Simulation summary

Within PBEsol, NbO2 (I41/a) (-1.6% uniaxial strain along [001]) (remark: doubtful: the gap is so narrow that the bands may be crossed or inverted) is found to have a calculated E_g (direct) of 0.436 eV.